DFT results

With DFT (PBEsol), we obtain for a (001) slab of RuNiSi in Pnma (10.4 Å thick film) a calculated band gap of 0.00 eV.
With optB88-vdW, we obtain for V5Si in Cmmm a calculated band gap of 0.00 eV.